Relaxed structures from a DFT study of these cases:
- N on O's site with added F near the interface of amorphous Al2O3 on amorphous InGaZnO4
- N on O's site near the interface of amorphous Al2O3 on amorphous InGaZnO4

They can include metastable forms and reference structures, such as a clean host or a free molecule. Learned potentials proposed many of the starting structures, and made any amorphous part.

A periodic cell (Al52FGa20In20NO157Zn20, charge +6), relaxed in r2SCAN:
271
Lattice="11 0 0 0 11 0 0 0 25.6374" pbc="T T T"
Ga 8.313 3.722 0.176
O 0.254 9.888 0.245
O 7.547 9.465 0.264
In 2.601 3.926 0.554
O 5.646 7.162 0.634
Zn 3.514 0.494 0.72
Zn 6.883 0.205 0.782
O 9.003 5.243 1.142
Ga 5.691 5.278 1.079
In 9.392 9.077 1.058
O 5.769 3.227 1.173
In 10.975 6.11 1.191
In 3.559 7.503 1.161
O 1.385 7.703 1.183
O 3.843 5.361 1.442
O 9.109 2.74 1.569
Zn 0.027 2.869 1.623
O 0.375 0.943 1.742
O 3.08 2.144 1.764
O 3.275 9.849 1.761
Zn 1.404 9.635 1.857
O 0.945 4.429 2.255
O 5.722 0.274 2.423
O 8.717 10.633 2.441
Ga 5.579 2.111 2.545
O 9.626 7.511 2.524
O 6.418 5.609 2.854
Zn 8.422 5.855 2.934
Ga 10.3 0.319 3.07
O 4.33 7.739 3.159
Zn 8.681 2.93 3.398
O 0.307 9.729 3.494
Ga 2.777 2.011 3.559
In 4.231 9.914 3.623
O 7.018 2.163 3.745
O 1.045 6.734 3.76
O 4.513 2.75 3.948
Zn 4.934 4.777 3.869
Ga 1.399 4.903 4.003
Ga 10.666 7.95 3.984
In 7.358 10.983 4.119
O 9.337 4.481 4.324
Zn 2.875 7.153 4.305
In 6.096 7.423 4.314
O 9.963 1.525 4.416
O 2.888 0.425 4.529
O 1.609 3.003 4.552
O 3.206 5.232 4.608
O 5.998 9.494 4.62
O 8.04 7.011 4.936
Zn 1.434 9.97 5.07
O 2.965 8.827 5.237
Zn 10.72 3.276 5.338
Ga 5.824 2.54 5.409
O 6.199 4.363 5.457
O 8.727 10.118 5.529
O 10.726 8.211 5.785
O 6.746 1.06 5.933
O 0.818 4.909 5.952
In 8.223 5.15 5.951
O 5.305 6.98 6.209
In 9.797 0.638 6.43
In 2.719 3.971 6.376
Zn 2.89 0.804 6.559
O 4.333 2.48 6.625
In 8.721 8.328 6.644
Zn 0.363 6.588 6.748
O 0.829 10.816 6.721
O 9.931 2.684 7.03
In 3.869 8.18 7.041
Zn 5.585 5.293 7.193
O 9.436 6.378 7.345
O 4.221 10.405 7.423
In 6.426 10.807 7.487
O 2.112 2.365 7.698
O 3.721 5.253 7.73
O 1.731 7.744 7.682
O 7.377 4.553 7.806
Ga 0.832 9.391 7.905
O 7.124 8.905 7.975
O 8.472 0.554 8.101
Ga 4.177 2.208 8.503
In 7.954 2.616 8.505
O 10.118 9.158 8.62
O 6.011 1.654 8.665
In 0.299 3.056 8.677
Zn 8.776 5.526 8.959
O 4.305 8.262 9.135
Ga 3.942 10.105 9.338
O 1.953 9.747 9.398
O 1.416 4.608 9.508
Ga 3.239 5 9.466
O 9.415 3.793 9.583
O 3.583 0.885 9.686
O 10.975 1.262 9.705
O 5.797 5.93 9.706
Zn 2.021 7.736 9.693
In 6.365 8.174 9.803
In 9.378 0.006 9.919
O 4.02 3.401 9.924
Zn 1.668 0.554 10.128
O 8.33 7.113 10.131
Ga 9.945 8.048 10.144
O 5.657 10.19 10.415
Zn 6.164 1.112 10.546
O 6.515 4.064 10.468
O 8.043 1.509 10.618
N 6.419 5.258 10.629
O 0.38 7.07 10.57
O 3.066 6.418 10.722
O 9.698 9.491 11.321
Ga 3.45 2.568 11.519
In 1.145 5.304 11.518
In 9.208 2.905 11.603
O 2.121 1.353 11.811
Ga 4.03 7.507 11.901
O 3.344 9.296 11.941
Zn 7.856 6.381 11.958
O 5.871 7.746 12.007
O 0.026 3.651 12.133
O 5.026 1.569 12.173
O 2.912 4.135 12.286
Zn 4.904 10.45 12.315
O 8.411 4.667 12.496
O 10.031 1.264 12.913
Ga 0.879 1.335 13.129
Ga 9.778 9.026 13.114
O 8.283 7.857 13.203
Ga 2.134 9.234 13.345
O 0.521 8.259 13.422
O 3.385 7.051 13.523
Ga 5.864 2.224 13.678
F 5.486 4.051 13.689
Zn 3.592 5.051 13.726
O 0.786 5.55 13.66
Ga 6.577 8.364 13.717
O 7.64 2.453 13.909
Al 0.093 3.974 13.882
O 6.087 10.173 13.896
O 1.419 10.804 14.004
Al 8.076 4.185 14.117
O 1.087 2.647 14.377
O 9.495 9.976 14.63
Al 0.64 6.953 14.657
In 9.255 1.102 14.87
O 9.631 3.894 14.893
O 7.446 5.566 15.027
O 3.053 9.185 15.008
O 5.728 7.613 15.238
O 5.226 1.52 15.263
Al 3.636 7.508 15.372
O 4.108 5.705 15.521
Al 6.077 10.95 15.545
O 10.173 7.197 15.578
Al 1.958 10.432 15.729
O 1.955 6.777 15.78
O 3.053 3.468 15.861
Al 5.83 5.733 15.877
O 7.7 0.347 16.142
Al 8.61 6.498 16.115
Al 9.845 8.956 16.055
Al 1.399 2.532 16.152
O 2.281 1.022 16.321
Al 2.42 5.087 16.275
Al 4.556 2.773 16.437
O 8.198 8.265 16.379
O 0.477 9.624 16.401
O 10.556 1.885 16.452
O 0.714 4.28 16.501
Al 9.894 3.591 16.747
O 5.805 4.062 16.666
O 5.499 9.789 16.735
Al 6.522 8.277 16.933
O 8.112 2.758 17.226
O 8.916 5.121 17.215
O 3.965 7.709 17.317
O 6.675 6.421 17.358
Al 7.298 4.245 17.622
O 2.722 10.145 17.659
Al 7.87 1.104 17.759
O 4.308 1.929 17.928
Al 4.218 9.351 17.885
O 2.59 5.246 18.008
O 1.533 2.52 18.147
Al 0.972 9.555 18.115
Al 2.635 1.039 18.176
Al 2.786 6.923 18.413
O 10.271 3.465 18.593
Al 1.131 4.286 18.585
O 1.376 7.928 18.626
O 10.176 9.05 18.572
O 6.473 0.511 18.672
O 9.316 0.747 18.721
Al 10.875 1.754 18.734
O 6.733 8.526 18.716
O 0.874 0.165 18.882
O 0.077 5.714 18.96
Al 7.182 6.798 19.148
O 7.439 4.723 19.325
Al 9.404 4.997 19.29
Al 10.675 7.42 19.275
O 8.927 6.81 19.386
Al 5.115 1.51 19.477
O 4.561 9.363 19.673
Al 9.472 10.261 19.669
Al 6.389 9.979 19.83
O 3.373 0.873 19.89
O 3.492 6.77 20.015
O 1.836 4.234 20.347
O 5.952 2.827 20.445
O 5.962 6.406 20.38
O 0.414 1.865 20.527
O 7.998 10.16 20.554
Al 0.966 0.152 20.766
Al 6.141 4.637 20.8
Al 4.852 7.772 20.811
O 5.6 0.37 20.937
O 2.099 9.746 20.883
O 9.716 4.664 21.021
Al 2.949 5.439 21.03
O 0.133 7.425 21.011
Al 3.779 10.493 20.985
O 10.457 10.276 21.099
Al 1.298 2.985 21.495
O 6.191 8.794 21.512
O 4.361 4.566 21.668
Al 6.545 1.72 21.788
Al 1.707 8.182 21.818
Al 0.051 5.707 21.869
O 1.818 6.29 22.113
O 3.613 8.227 22.081
Al 7.606 9.583 22.173
O 8.215 2.272 22.287
O 7.164 4.812 22.32
Al 8.808 4.063 22.449
O 2.679 2.414 22.51
O 0.997 0.394 22.585
O 0.489 4.003 22.662
O 3.88 10.922 22.795
Al 4.111 3.347 22.944
Al 10.603 10.182 22.901
O 9.063 9.049 23.021
O 7.078 0.087 23.134
O 9.821 5.998 23.097
O 5.575 2.352 23.154
Al 2.466 0.825 23.347
O 0.765 8.799 23.3
O 5.027 6.427 23.63
Al 6.591 5.742 23.723
Al 4.149 7.911 23.707
Al 8.435 1.323 23.809
Al 9.277 7.458 23.81
Al 5.353 10.834 23.79
O 9.94 0.44 24.186
O 9.315 3.66 24.197
O 7.58 7.144 24.235
Al 0.097 3.918 24.35
O 5.37 9.125 24.276
O 4.035 3.461 24.712
O 2.836 8.044 24.839
O 2.134 0.508 25.009
Al 1.046 8.364 25.049
Al 5.684 2.622 25.05
O 6.687 4.597 25.114
O 7.484 1.933 25.203
Al 6.552 8.209 25.223
O 5.18 0.791 25.291
O 0.553 2.538 25.342
O 1.021 5.104 25.27
O 10.263 7.631 25.281
Al 0.403 0.719 25.487

A periodic cell (Al52FGa20In20NO157Zn20, charge +6), relaxed in r2SCAN:
271
Lattice="11 0 0 0 11 0 0 0 25.6374" pbc="T T T"
Ga 8.297 3.677 0.29
O 7.514 9.457 0.277
O 0.257 9.913 0.282
In 2.594 3.913 0.539
Zn 6.88 0.246 0.607
Zn 3.542 0.427 0.655
O 5.635 7.18 0.664
Ga 5.734 5.299 1.038
In 9.382 9.05 0.98
O 9.033 5.223 1.095
In 10.957 6.119 1.118
In 3.558 7.478 1.147
O 5.881 3.213 1.202
O 1.385 7.687 1.186
O 3.89 5.291 1.547
O 9.057 2.585 1.637
Zn 10.933 2.934 1.653
O 0.493 1.013 1.782
O 3.284 2.096 1.791
O 3.248 9.838 1.751
Zn 1.385 9.587 1.871
O 0.965 4.465 2.225
O 5.708 0.224 2.322
O 8.802 10.548 2.438
Ga 5.402 2.061 2.492
O 9.609 7.512 2.509
O 6.435 5.646 2.83
Zn 8.429 5.818 2.85
Ga 10.338 0.36 3.002
O 4.284 7.737 3.174
Zn 8.518 2.867 3.421
Ga 2.734 2.026 3.543
O 0.311 9.755 3.521
Zn 4.789 4.811 3.646
In 4.183 9.92 3.593
O 6.874 1.992 3.808
O 1.014 6.774 3.828
In 7.324 10.883 3.877
O 4.467 2.796 3.983
Ga 1.375 4.94 3.979
Ga 10.637 7.987 3.962
O 9.218 4.442 4.308
In 6.065 7.415 4.264
O 9.929 1.484 4.399
Zn 2.838 7.188 4.354
O 1.548 3.03 4.48
O 2.902 0.478 4.561
O 3.166 5.255 4.636
O 5.93 9.552 4.64
O 7.989 7.078 4.963
Zn 1.448 10.111 5.054
O 2.924 8.894 5.237
Zn 10.665 3.298 5.257
Ga 5.832 2.66 5.384
O 6.136 4.487 5.36
O 8.319 10.235 5.701
O 10.594 8.256 5.782
O 0.756 4.917 5.925
In 8.142 5.192 5.925
O 5.273 7.053 6.183
O 7.06 1.694 6.342
In 9.746 0.646 6.353
In 2.665 3.981 6.365
Zn 2.958 0.903 6.596
In 8.648 8.302 6.641
O 4.359 2.511 6.71
Zn 0.293 6.601 6.689
O 0.71 10.79 6.72
O 9.851 2.733 6.95
In 3.888 8.287 6.998
Zn 5.462 5.33 7.059
In 6.618 10.857 7.243
O 9.384 6.34 7.364
O 4.373 10.465 7.361
O 1.886 2.365 7.473
O 1.733 7.714 7.63
O 7.211 4.649 7.82
O 3.676 5.214 7.781
Ga 0.819 9.335 7.838
O 7.167 8.975 8.015
O 8.601 0.539 8.127
In 7.917 2.62 8.148
Ga 4.46 2.232 8.566
In 0.212 3.023 8.575
O 10.15 9.05 8.648
O 6.162 1.583 8.829
Zn 8.659 5.458 8.959
O 4.361 8.283 9.089
O 1.984 9.753 9.312
Ga 3.978 10.174 9.264
O 3.5 0.95 9.501
O 9.271 3.658 9.541
Ga 3.192 4.906 9.512
O 1.415 4.369 9.647
Zn 2.091 7.71 9.644
In 6.377 8.376 9.814
In 9.437 10.789 9.844
O 10.89 1.338 9.883
O 4.183 3.421 9.969
Zn 1.642 0.562 10.053
O 8.289 7.108 10.122
Ga 10.01 7.926 10.164
O 0.447 6.928 10.478
O 5.536 10.219 10.469
Zn 6.347 0.998 10.658
O 6.298 5.254 10.746
O 3.156 6.398 10.656
O 8.181 0.934 11
O 6.94 3.246 11.232
In 9.556 2.402 11.425
N 6.91 4.44 11.399
O 9.82 9.344 11.353
Ga 3.464 2.558 11.499
In 1.041 5.198 11.572
O 2.104 1.366 11.734
Ga 4.066 7.47 11.877
O 3.332 9.23 11.92
Zn 7.805 6.864 11.984
O 5.927 7.786 11.99
O 4.967 1.508 12.189
O 10.521 3.93 12.332
O 2.86 4.115 12.256
O 7.706 4.93 12.385
Zn 4.771 10.47 12.367
O 10.188 1.038 12.962
Ga 1.017 1.201 13.185
Ga 9.872 9.152 13.202
O 8.291 8.047 13.344
Ga 2.217 9.074 13.4
O 3.396 7.054 13.501
O 0.537 8.235 13.461
Ga 5.826 2.131 13.691
F 5.46 3.979 13.66
Zn 3.518 5.031 13.729
O 0.847 5.552 13.675
O 7.609 2.418 13.847
Ga 6.563 8.478 13.835
O 6.019 10.245 13.931
O 1.61 10.717 14.005
Al 0.088 4.021 14.113
Al 7.944 4.123 14.138
O 1.112 2.617 14.277
Al 0.618 6.944 14.707
O 9.577 9.994 14.769
In 9.261 1.087 14.885
O 9.492 3.86 14.863
O 7.429 5.589 14.968
O 3.164 9.147 15.04
O 5.195 1.528 15.303
O 5.712 7.617 15.254
Al 3.666 7.478 15.425
O 4.116 5.685 15.492
O 10.166 7.184 15.643
Al 6.041 10.971 15.616
O 3.048 3.474 15.82
O 1.972 6.783 15.776
Al 2.066 10.392 15.764
Al 5.832 5.738 15.876
O 7.676 0.369 16.137
Al 1.401 2.523 16.089
O 0.643 4.285 16.103
Al 8.573 6.516 16.148
Al 2.364 5.074 16.242
Al 9.893 8.95 16.23
O 2.292 1.026 16.302
O 10.559 1.904 16.397
O 8.184 8.292 16.37
O 0.584 9.572 16.383
Al 4.541 2.803 16.458
O 5.821 4.068 16.647
Al 9.85 3.582 16.729
O 5.491 9.765 16.756
Al 6.536 8.282 16.97
O 8.104 2.748 17.227
O 8.888 5.101 17.179
O 6.703 6.425 17.329
O 3.962 7.659 17.348
Al 7.295 4.233 17.644
O 2.77 10.156 17.64
Al 7.852 1.101 17.77
Al 4.224 9.305 17.917
O 4.299 1.977 17.954
O 2.512 5.212 17.969
O 1.523 2.589 18.063
Al 1.028 9.562 18.108
Al 2.634 1.074 18.171
Al 2.757 6.88 18.443
O 10.167 9.068 18.448
O 10.296 3.484 18.535
O 1.388 7.942 18.633
O 6.45 0.506 18.654
O 9.328 0.746 18.678
Al 10.878 1.769 18.698
Al 1.138 4.289 18.744
O 6.713 8.512 18.73
O 0.898 0.197 18.82
O 0.087 5.727 18.876
Al 7.192 6.788 19.171
O 7.448 4.734 19.324
Al 9.432 5.04 19.253
O 8.93 6.837 19.311
Al 10.694 7.412 19.288
Al 5.113 1.514 19.509
Al 9.469 10.255 19.63
O 4.545 9.34 19.682
O 3.348 0.875 19.886
Al 6.37 9.969 19.852
O 3.467 6.733 20.035
O 1.857 4.236 20.416
O 5.953 6.389 20.374
O 0.445 1.898 20.458
O 5.986 2.808 20.468
O 8 10.166 20.519
Al 0.974 0.178 20.727
Al 6.141 4.622 20.823
Al 4.849 7.754 20.82
O 5.576 0.361 20.916
O 2.066 9.748 20.852
O 9.765 4.714 20.964
O 0.098 7.459 21.017
Al 3.746 10.466 20.977
Al 2.942 5.463 21.137
O 10.453 10.324 21.054
Al 1.277 2.969 21.529
O 6.207 8.788 21.495
O 4.38 4.572 21.688
Al 6.601 1.678 21.836
Al 0.053 5.772 21.848
Al 1.663 8.162 21.791
O 3.602 8.255 22.059
O 1.81 6.279 22.216
Al 7.609 9.622 22.16
O 8.27 2.341 22.261
O 7.196 4.847 22.319
Al 8.884 4.177 22.416
O 0.983 0.471 22.537
O 2.678 2.454 22.553
O 0.401 3.95 22.666
O 3.855 10.934 22.771
Al 10.611 10.226 22.866
O 7.017 0.114 23.044
Al 4.13 3.366 22.957
O 9.072 9.072 23.016
O 9.785 5.908 23.134
O 5.6 2.395 23.157
Al 2.455 0.84 23.321
O 0.783 8.864 23.296
O 5.041 6.462 23.645
Al 6.59 5.761 23.711
Al 4.131 7.918 23.681
Al 5.349 10.839 23.727
Al 9.277 7.445 23.765
Al 8.692 1.676 23.864
O 10.011 0.522 24.218
O 9.326 3.498 24.247
O 7.587 7.158 24.242
O 5.341 9.145 24.274
Al 0.109 3.927 24.361
O 4.065 3.494 24.741
O 2.838 8.056 24.85
O 2.139 0.52 24.989
Al 5.717 2.648 25.03
Al 1.054 8.398 25.021
O 6.702 4.601 25.11
O 5.172 0.811 25.238
O 7.493 1.936 25.187
O 1.051 5.13 25.238
O 10.288 7.644 25.231
Al 6.516 8.208 25.202
O 0.625 2.592 25.413
Al 0.442 0.749 25.515

A periodic cell (Al52FGa20In20NO157Zn20, charge +5, net moment 1 μB), relaxed in r2SCAN:
271
Lattice="11 0 0 0 11 0 0 0 25.6374" pbc="T T T"
Ga 8.295 3.665 0.287
O 7.545 9.464 0.278
O 0.271 9.903 0.277
In 2.586 3.908 0.56
Zn 6.885 0.24 0.677
Zn 3.541 0.457 0.708
O 5.653 7.168 0.671
In 9.401 9.056 1.028
O 9.04 5.215 1.066
Ga 5.709 5.28 1.069
O 5.841 3.204 1.205
In 10.972 6.107 1.151
In 3.572 7.483 1.17
O 1.394 7.689 1.183
O 3.861 5.325 1.478
O 9.043 2.583 1.636
Zn 10.926 2.912 1.664
O 0.454 0.992 1.781
O 3.226 2.119 1.799
O 3.269 9.831 1.757
Zn 1.405 9.594 1.883
O 0.961 4.44 2.224
O 5.726 0.238 2.352
Ga 5.465 2.07 2.541
O 9.617 7.483 2.505
O 8.791 10.548 2.473
O 6.44 5.62 2.835
Zn 8.428 5.791 2.838
Ga 10.343 0.339 3.049
O 4.328 7.744 3.18
Zn 8.578 2.855 3.452
O 0.311 9.728 3.504
Ga 2.757 2.024 3.572
In 4.186 9.921 3.625
O 6.918 2.012 3.831
Zn 4.893 4.801 3.802
O 1.041 6.762 3.771
O 4.496 2.767 4
Ga 1.382 4.927 3.984
Ga 10.641 7.947 3.969
In 7.362 10.912 3.978
O 9.268 4.454 4.289
Zn 2.874 7.159 4.349
In 6.097 7.451 4.306
O 9.928 1.47 4.432
O 1.556 3.021 4.498
O 2.878 0.451 4.553
O 3.183 5.232 4.606
O 5.944 9.575 4.659
O 8.021 7.099 4.97
Zn 1.414 10.023 5.087
O 2.935 8.866 5.223
Zn 10.696 3.286 5.314
Ga 5.86 2.639 5.446
O 6.164 4.469 5.389
O 10.631 8.264 5.762
O 8.378 10.23 5.75
O 0.779 4.941 5.906
In 8.202 5.209 5.91
O 5.257 7.036 6.176
In 9.756 0.654 6.448
O 7.091 1.635 6.353
In 2.68 3.988 6.377
Zn 2.913 0.872 6.595
O 4.36 2.503 6.685
Zn 0.344 6.623 6.725
In 8.696 8.327 6.715
O 0.749 10.812 6.723
O 9.899 2.716 6.993
In 3.874 8.273 7.017
Zn 5.548 5.364 7.158
O 9.441 6.366 7.346
O 4.338 10.468 7.37
In 6.608 10.845 7.353
O 1.964 2.38 7.541
O 1.719 7.768 7.642
O 3.697 5.263 7.715
O 7.324 4.635 7.753
Ga 0.807 9.398 7.912
O 7.095 8.909 8.008
O 8.571 0.537 8.216
In 7.913 2.622 8.221
Ga 4.365 2.222 8.547
O 10.106 9.113 8.617
In 0.256 3.049 8.657
O 6.096 1.604 8.794
Zn 8.729 5.498 8.947
O 4.272 8.294 9.102
Ga 3.999 10.158 9.285
Ga 3.221 4.995 9.447
O 1.973 9.778 9.355
O 9.311 3.716 9.518
O 1.402 4.585 9.496
O 3.555 0.919 9.592
O 5.772 5.964 9.699
Zn 2.072 7.77 9.668
O 10.994 1.304 9.778
In 6.336 8.178 9.82
O 4.018 3.411 9.922
In 9.423 0.013 10.024
Zn 1.687 0.57 10.119
O 8.335 7.09 10.131
Ga 9.957 8.009 10.136
O 6.488 4.083 10.42
O 0.427 7.076 10.548
O 5.6 10.169 10.462
Zn 6.259 1.04 10.63
N 6.404 5.27 10.61
O 3.074 6.414 10.708
O 8.082 1.315 10.923
O 9.76 9.436 11.336
Ga 3.465 2.569 11.524
In 1.156 5.313 11.507
In 9.204 2.892 11.558
O 2.178 1.31 11.828
Ga 4.019 7.483 11.919
Zn 7.836 6.354 11.952
O 5.859 7.726 12.016
O 3.314 9.259 11.965
O 0.008 3.674 12.092
O 5.022 1.559 12.189
O 2.912 4.132 12.277
Zn 4.847 10.446 12.342
O 8.385 4.633 12.483
O 10.087 1.285 12.946
Ga 0.924 1.306 13.146
Ga 9.78 8.976 13.12
O 8.27 7.832 13.2
Ga 2.121 9.193 13.372
O 3.383 7.017 13.539
O 0.518 8.216 13.451
Ga 5.875 2.204 13.689
F 5.47 4.026 13.7
Zn 3.58 5.016 13.748
O 0.802 5.522 13.661
Ga 6.568 8.351 13.718
Al 0.098 3.944 13.846
O 6.068 10.155 13.903
O 7.641 2.442 13.959
O 1.426 10.772 14.026
Al 8.092 4.168 14.118
O 1.131 2.652 14.36
O 9.496 9.952 14.615
Al 0.637 6.905 14.679
In 9.26 1.083 14.861
O 9.653 3.894 14.882
O 7.451 5.546 15.026
O 3.05 9.153 15.029
O 5.73 7.595 15.244
O 5.232 1.5 15.275
Al 3.641 7.48 15.386
O 4.116 5.683 15.538
O 10.167 7.169 15.59
Al 6.082 10.93 15.553
O 1.958 6.747 15.797
Al 1.963 10.405 15.752
O 3.069 3.448 15.868
Al 5.841 5.713 15.883
Al 9.845 8.937 16.037
O 7.711 0.313 16.143
Al 1.405 2.515 16.145
Al 8.596 6.48 16.136
O 2.289 1.004 16.323
Al 2.429 5.06 16.291
O 10.568 1.871 16.426
Al 4.571 2.754 16.447
O 8.203 8.259 16.382
O 0.466 9.607 16.417
O 0.727 4.261 16.51
Al 9.909 3.572 16.739
O 5.816 4.046 16.681
O 5.498 9.771 16.743
Al 6.529 8.265 16.942
O 8.122 2.726 17.219
O 8.919 5.093 17.214
O 3.967 7.69 17.322
O 6.7 6.413 17.352
Al 7.314 4.208 17.631
O 2.717 10.123 17.663
Al 7.881 1.075 17.759
O 4.318 1.913 17.937
Al 4.217 9.332 17.892
O 2.598 5.224 18.023
O 1.534 2.502 18.144
Al 0.963 9.539 18.133
Al 2.638 1.03 18.181
Al 2.782 6.908 18.41
O 10.275 3.442 18.585
Al 1.121 4.269 18.585
O 1.37 7.908 18.628
O 10.185 9.033 18.616
O 6.482 0.492 18.674
O 9.327 0.725 18.722
Al 10.882 1.741 18.746
O 6.739 8.508 18.722
O 0.877 0.15 18.893
O 0.083 5.694 18.971
Al 7.193 6.779 19.159
O 7.448 4.698 19.329
Al 9.419 4.975 19.293
Al 10.679 7.384 19.253
O 8.934 6.792 19.402
Al 5.129 1.498 19.488
O 4.557 9.343 19.675
Al 9.474 10.252 19.693
Al 6.391 9.955 19.839
O 3.364 0.872 19.891
O 3.482 6.769 20.012
O 1.831 4.201 20.347
O 5.956 6.377 20.369
O 0.409 1.853 20.531
O 5.965 2.795 20.474
O 7.997 10.159 20.566
Al 0.965 0.147 20.778
Al 6.13 4.609 20.804
Al 4.855 7.748 20.819
O 5.577 0.344 20.922
O 2.107 9.749 20.894
O 9.722 4.623 21.021
Al 2.938 5.42 20.984
Al 3.789 10.496 20.978
O 0.127 7.421 21.055
O 10.462 10.26 21.123
Al 1.307 2.959 21.497
O 6.198 8.77 21.511
O 4.336 4.561 21.654
Al 6.562 1.654 21.838
Al 10.997 5.63 21.889
Al 1.747 8.238 21.858
O 1.736 6.311 22.033
O 3.612 8.196 22.099
Al 7.597 9.595 22.191
O 8.229 2.285 22.26
O 7.151 4.818 22.328
Al 8.785 4.08 22.43
O 2.692 2.411 22.52
O 0.993 0.415 22.593
O 0.516 3.984 22.681
O 3.872 10.907 22.793
Al 4.116 3.36 22.948
Al 10.604 10.202 22.928
O 9.066 9.032 23.038
O 7.015 0.094 23.078
O 5.587 2.388 23.16
O 9.787 5.902 23.159
Al 2.471 0.823 23.346
O 0.787 8.825 23.317
Al 6.576 5.734 23.738
O 5.017 6.399 23.651
Al 4.165 7.882 23.719
Al 9.269 7.42 23.816
Al 5.351 10.812 23.774
Al 8.639 1.603 23.868
O 9.984 0.485 24.229
O 9.315 3.467 24.195
O 7.575 7.133 24.257
O 5.367 9.112 24.292
Al 0.095 3.914 24.363
O 4.036 3.468 24.729
O 2.844 8.032 24.846
O 2.15 0.53 25.016
Al 5.693 2.635 25.044
O 6.696 4.574 25.121
Al 1.06 8.378 25.058
O 7.479 1.926 25.199
O 1.034 5.121 25.236
Al 6.548 8.202 25.244
O 5.17 0.796 25.261
O 10.286 7.64 25.261
O 0.586 2.574 25.403
Al 0.441 0.739 25.533
